Computed values

* β-calcium nitride, bismuth on the calcium site (Bi_Ca), substituted fraction x = 1/18: LDA total magnetic moment per cell 1 μB, largest local spin magnetic moment μ_spin 0.186 μB
* KH2CoPO5 in Pmn21, As substituting for P, 1 in 4: rMS-RPBEl total magnetic moment per cell 12 μB, largest local spin magnetic moment μ_spin 2.713 μB
* iron trigallide (FeGa3) in P42/mnm, No. 136, lead on the gallium site (Pb_Ga) (2-fold site), x_Pb = 8.33%: SOGGA total magnetic moment per cell 0.937 μB, largest local spin magnetic moment μ_spin 0.356 μB
* Mg3Zn3S2Te4 in P1, Bi substituting for Mg (next to 2 S and 2 Te), 1 in 9: HLE16 total magnetic moment per cell 0.993 μB, largest local spin magnetic moment μ_spin 0.456 μB
* Ruddlesden-Popper barium orthostannate, gold on the tin site (Au_Sn), substituted fraction x = 1/5: BLYP+D3(BJ) total magnetic moment per cell 1 μB, largest local spin magnetic moment μ_spin 0.352 μB
* cadmium sulphate (CdSO4) in Cmcm, No. 63, nitrogen on the oxygen site (N_O) (2-fold site), substituted fraction x = 1/24: PBEsol total magnetic moment per cell 1 μB, largest local spin magnetic moment μ_spin 0.498 μB
* tetragonal zinc orthotitanate, tellurium on the zinc site (Te_Zn) (6-fold site), substituted fraction x = 1/8: r2SCAN+D3(BJ)-ATM total magnetic moment per cell 2 μB, largest local spin magnetic moment μ_spin 0.672 μB
* alpha-nickel molybdate in C2/m, No. 12, palladium on the nickel site (Pd_Ni) (site 2 of 2), substituted fraction x = 1/4: r2SCAN+rVV10 total magnetic moment per cell 8 μB, largest local spin magnetic moment μ_spin 1.668 μB
* ordered GaTe0.5S0.5, tin on the gallium site (Sn_Ga) (next to 1 Ga and 3 Te) in a sheet, substituted fraction x = 1/18: HSE06 (remark: doubtful) total magnetic moment per cell 1 μB
* Cd4OF6 in P42/nmc, neutral Cd vacancy, 44-atom cell: PBEsol total magnetic moment per cell 2 μB, largest local spin magnetic moment μ_spin 0.757 μB
* BiMg2AsO6 in Cmcm, No. 63, chlorine on the oxygen site (Cl_O) (4-fold site), substituted fraction x = 1/24: PBEsol (remark: doubtful) total magnetic moment per cell 0.481 μB, largest local spin magnetic moment μ_spin 0.023 μB
* VTeSe4 in C2/m, No. 12, antimony on the tellurium site (Sb_Te), substituted fraction x = 1/6: HSE03 total magnetic moment per cell 7.048 μB, largest local spin magnetic moment μ_spin 1.730 μB
* FeNaSO4F in P-1, No. 2, hydrogen on the oxygen site (H_O) (site 4 of 4), substituted fraction x = 1/16: PBEsol (remark: doubtful: the cell isn't fully relaxed) total magnetic moment per cell 1.366 μB, largest local spin magnetic moment μ_spin 3.454 μB
* rhombohedral perovskite lanthanum gallate, erbium on the lanthanum site (Er_La), substituted fraction x = 1/6: BEEF-vdW total magnetic moment per cell 3.001 μB, largest local spin magnetic moment μ_spin 2.797 μB
* Al2WO6 in P-31m, neutral Al vacancy, 27-atom cell: r²SCAN total magnetic moment per cell 3 μB, largest local spin magnetic moment μ_spin 0.444 μB
* Sc2Br2Cl in C2/m, No. 12, neutral bromine vacancy (V_Br) (3-fold site), 30-atom supercell: r2SCAN+rVV10 total magnetic moment per cell 1 μB, largest local spin magnetic moment μ_spin 0.170 μB